First-principles data

Within DFT (r2SCAN), the Ni-Ir compound Ni3Ir in I4/mmm is found to have a largest atomic moment of 0.86 μB, a magnetisation of 0.77 T, a size of the spin polarisation at Fermi level of 50 % and a lead of parallel spins over the best other order of 37 meV per magnetic atom.
Within DFT (r2SCAN), NbSi15B8P8 in C2 (remark: the magnetic order is undecided) is found to have a largest atomic moment of 0.38 μB, a magnetisation of 0.02 T and a lead of parallel spins over the best other order of -2 meV per magnetic atom.
Within DFT (r2SCAN), Mg2SnGeN4 in Pmn2_1 is found to have a shear modulus of 78 GPa and a Young's modulus of 198 GPa.
scandium telluride (Sc4Te5) in C2/m was studied in DFT (r2SCAN), where its density equals 5.40 g/cm³, its energy above competing phases equals 42 meV/atom, its cohesive energy equals 4.45 eV/atom and its states at Fermi level equals 0.53 per eV per atom.